Zn7S4Te3 (R3m, No. 160) by r²SCAN => lattice constant a 4.038 Å, c-axis lattice parameter 69.19 Å
Rb4PtAs2 (C2/m, No. 12) by mTASK => electronic density of states near the Fermi level (within about 0.4 eV) 0.772 states/eV per atom
Hf6ReW2Pt3 (Cmmm, No. 65) by SCAN (remark: doubtful: it includes the strain energy of another functional's geometry) => E_f -0.77 eV atom⁻¹
Nb4AlC2P (11-20) surface (P-6m2, No. 187), 4.8-Å-thick slab by BEEF-vdW => computed bandgap 0.00 eV
Ti4CoAg (P4/mmm, No. 123) by GGA-PBEsol => electronic density of states near the Fermi level (within about 0.2 eV) 0.670 states/eV per atom, electron spin polarization in an energy window around EF -0.11 %, shear modulus (VRH average) 61.95 GPa, VRH Young's modulus 162.0 GPa, elastic tensor component C11 236.9 GPa, elastic tensor component C12 77.70 GPa
Mo2V3Co (R-3m, No. 166) by SG4 => computed bandgap 0.00 eV
ordered Ge0.875Si0.125 (Pm, No. 6), Al dopant on a Ge site (site 7 of 7), 1-in-28 replacement by GGA-PBEsol => ΔE_sub 0.33 eV
Au3Cu2 (110) surface (I4/mmm, No. 139), 4.0-Å-thick slab by GGA-PBEsol => WF 5.24 eV